formula; symmetry; case; theory; remark; result; experiment
tetragonal SnMgO2; P4mm, tetragonal; -; LDA; -; computed smallest direct gap 1.885 eV; -
hexagonal SnSiC2; P63mc, hexagonal; -; PBEsol; doubtful: it includes the strain energy of another functional's geometry; formation energy per atom 0.4 eV per atom; -
tetragonal Hg5S4Te; I-4m2, tetragonal; +2% (100) biaxial strain; MACE-MPA-0 (machine-learned potential); -; "E_strain 5.313 meV atom⁻¹; mean in-plane normal stress in the tension-positive convention 1.450 GPa"; -
rhombohedral Sn3SSe5; R3, rhombohedral; +1.5% (0001) biaxial strain; PBE+D3; doubtful; average electron effective mass 0.08 mₑ; -
delta-dinickel silicide; -; [100] axis strained uniaxially by +2%; PET-OMat-S (machine-learned potential); -; "E_strain 1.484 meV atom⁻¹; uniaxial stress (tension positive) 2.083 GPa"; -
cubic NbHfSrPbO6; F-43m, cubic; -1% (001) biaxial strain; PW91; -; computed E_gap 0.0 eV; -
hcp Co; P63/mmc; at 5 GPa; r2SCAN; -; magnetic moment 1.7 Bohr magnetons per atom; Co (P63/mmc) at ambient pressure: saturation moment per atom 1.7 μB (0 K)
trigonal CuPtCo; P3m1, trigonal; +1.6% (0001) biaxial strain; MACE-MPA-0 (machine-learned potential); -; atomic volume 14 Å³/atom; -
beta-brass (ZnCu); Pm-3m, cubic; at 5 gigapascals; PBE; -; "DOS within ~0.2 eV of EF 0.246 states/eV per atom; average electron speed at the Fermi level 13.49 10⁵ m/s; Drude plasma energy ħω_p averaged over directions 9.695 eV; bulk resistivity × MFP, directional mean 7.112 10⁻¹⁶ Ω m²"; -
PbGe2C; P3m1; -; PBE; -; "DOS within ~0.2 eV of EF 0.453 states/eV per atom; average electron speed at the Fermi level 5.655 10⁵ m/s"; -
LaPd2In; P63/mmc; at 8 GPa; r2SCAN; -; volumetric change -7.198 %; -
Pb2HfSnO6; C2/m; -; LDA; -; atomic volume 13 Å³/atom; -
HfRh3; Pm-3m; -3.6% biaxial strain in the (001) plane, other dimensions held; SevenNet-l3i5 (machine-learned potential); -; lowest Γ-point phonon frequency excluding acoustic modes (imaginary reported as negative) 114.8 1/cm; -
antifluorite dilithium telluride; -; -; PBE+D4; -; average electron effective mass 0.35 mₑ; -
ScAlN2; P4/mmm; -2% biaxial strain in the (110) plane; PBE; -; atomic volume 10 Å³/atom; -
BiSbIBr5; -; 2D form, biaxial strain ε∥ = +2.25%; HSE06@PBE; doubtful; conduction band minimum below the vacuum level 4.2 eV; -
GaS; -; sheet, -0.75% uniaxial strain in its plane, at right angles to a shortest lattice vector; HSE06@PBE; -; conduction band minimum below the vacuum level 3.5 eV; -
cubic RePb2LiO6; Fm-3m, cubic; -; rSCAN; -; harmonic average of the effective mass of holes over crystal directions 0.483 mₑ; -
Ir2P; Fm-3m; -; PBE; -; "DOS within ~0.2 eV of EF 0.306 states/eV per atom; average electron speed at the Fermi level 9.747 10⁵ m/s"; -
HfGeSi4O12; C2; -; PBEsol; -; "ρ 3.621 g cm⁻³; nearest-neighbor distance averaged over all atoms 1.649 Å; unit cell dimension a 9.197 Å; b 4.908 Å; unit cell dimension c 11.28 Å; β (conventional cell) 90.47 degrees"; -
cubic Sn3Na; Pm-3m, cubic; -; PET-MAD-S 1.6 (machine-learned potential); -; B0 40 GPa; -
rhombohedral AlY3O6; R3, rhombohedral; -; PBEsol; -; atomic volume 12 Å³/atom; -
TaHfSe4; -; 2D form, biaxial strain ε∥ = -2%; PBE; -; "nearest-neighbor distance averaged over all atoms 2.618 Å; thickness t measured between outermost atomic centres 3.324 Å; shortest Se–X distance (X in the first shell) 2.608 Å; largest Se–ligand distance in the first coordination shell 2.658 Å"; -
Bi2As2Se3Te3; Cm; -; PET-OMat-S+D3(BJ) (machine-learned potential); -; atomic volume 28 Å³/atom; -